First-principles data

Within DFT (r2SCAN), the 99Ru Mössbauer spectrum of YRuIn4 in Pmma is found to have a Ru isomer shift relative to Ru metal of -0.54 mm/s, an e²qQ for Ru of -0.06 mm/s, a principal EFG component V_zz at the Ru site of -0.79 ×10²¹ V/m² and a quadrupole asymmetry parameter for ruthenium of 0.82.
Fe6CoGe in P4/mmm was studied in DFT (r2SCAN), where its bulk elastic modulus equals 161 GPa.